Computed values

r2SCAN+rVV10 gives NbHfONS2 (space group No. 160) a formation energy per atom of -1.9 eV/atom.